c-In$_{2}$O$_{3}$, titanium incorporated on the indium sublattice paired with a native oxygen interstitial (Ti$_\text{In}$–O$_\text{i}$), charge +2, spin 1/2, on the In site with 6 O at a mean 2.19 Å, about C1 symmetry, nucleus: In with 6 O at 2.13 to 2.24 Å, 4.94 Å from the atom with the most spin; r2SCAN on HSE06 geometries (remark: the sign means little, as η is near 1); quadrupole coupling eQVzz/h of ¹¹⁵In: 87.9 MHz